Calculated properties

Calculations on the reaction Ir(EtCp)* → Ir* + (EtCp)* on Ir(100) with optB88-vdW//rev-vdW-DF2 (remark: this method puts whole depositions too far uphill) yield a surface reaction energy ΔE, each adsorbate in its own cell of 0.02 eV.